{"formula": "YGa2Sb", "sg": "P4/mmm", "xc": "r2SCAN", "atomic volume [A^3/atom]": 21.9}
{"formula": "AuF2", "sg": "Immm", "xc": "LDA", "DOS within ~0.4 eV of EF [states/eV per atom]": 0.338}
{"formula": "K2AlRhSeS3", "sg": "Cm", "case": "superlattice with a 1 + 1 repeat", "xc": "PET-OMAD-S+D3(BJ) (machine-learned potential)", "atomic volume [A^3/atom]": 19.8}
{"formula": "AlB2-type YB2", "xc": "HSE06", "calculated bandgap [eV]": 0.00, "expt.": "band gap = 0 eV (metallic, no gap)"}
{"formula": "Sr2Pt4SnGeSi2", "sg": "P21/m", "case": "2 + 2 superlattice", "xc": "WC", "remark": "doubtful: it includes the strain energy of another functional's geometry", "formation energy from the elements [eV atom⁻¹]": -0.89}
{"formula": "TiNbAl2", "sg": "P4/mmm", "case": "1 + 1 superlattice", "xc": "BLYP", "bulk elastic modulus [GPa]": 117}
{"formula": "BaSrCaMg", "sg": "P4mm", "case": "superlattice with a 1 + 1 repeat", "xc": "HSE06", "bulk elastic modulus [GPa]": 15}
{"formula": "Na2ZnFeF6", "sg": "C2/m", "case": "superlattice with a 1 + 1 repeat", "xc": "PBEsol", "magnetic moment [μB/atom]": 0.40}